Computed values

Formula  Symmetry  System  Method  Remark  Result
ThSi2-type barium digermanide  -  crystal structure from r2SCAN  PBEsol + Boltzmann transport with a constant relaxation time  the same calculation in r2SCAN missed its lab check on Hall coefficients for a constant mean free path  weak-field ordinary Hall coefficient at 295 K with the magnetic field along the a axis 3.50 ×10⁻¹⁰ m³/C; ordinary Hall resistivity per unit field ρH/B at 295 K for weak B along c (negative for electron-like conduction) 1.88 ×10⁻¹⁰ m³/C; ordinary Hall effect (OHE) coefficient averaged over orientations at 295 K (weak field, negative for electrons) 2.96 ×10⁻¹⁰ m³/C
PuNi3-type YIr3  -  crystal structure from r2SCAN  HSE06 + Boltzmann transport with a constant relaxation time  the same calculation in r2SCAN missed its lab check on Hall coefficients for a constant mean free path  weak-field ordinary Hall coefficient at 295 K with the magnetic field along the a axis 3.80 ×10⁻¹⁰ m³/C; ordinary Hall resistivity per unit field ρH/B at 295 K for weak B along c (negative for electron-like conduction) 2.04 ×10⁻¹⁰ m³/C; ordinary Hall effect (OHE) coefficient averaged over orientations at 295 K (weak field, negative for electrons) 3.21 ×10⁻¹⁰ m³/C
lithium monoboride  P6_3/mmc  crystal structure from r2SCAN  LAK + Boltzmann transport with a constant relaxation time  the same calculation in r2SCAN missed its lab check on Hall coefficients for a constant mean free path; the lattice has imaginary phonons at 295 K in one or more functionals; the mean Hall coefficient's sign depends on the scattering that is assumed; so anisotropic that a polycrystal's value can lie far from the mean  weak-field ordinary Hall coefficient at 295 K with the magnetic field along the a axis 1.22 ×10⁻¹⁰ m³/C; ordinary Hall resistivity per unit field ρH/B at 295 K for weak B along c (negative for electron-like conduction) 8.09 ×10⁻¹⁰ m³/C; ordinary Hall effect (OHE) coefficient averaged over orientations at 295 K (weak field, negative for electrons) 3.51 ×10⁻¹⁰ m³/C
Y3AlC  Pm-3m  r2SCAN structure  r²SCAN + Boltzmann transport with a constant relaxation time  this method missed its lab check on Hall coefficients for a constant mean free path; its Fermi surface is small, so slight doping could change this greatly  ordinary low-field Hall coefficient RH at 295 K (negative for electrons) -270 ×10⁻¹⁰ m³/C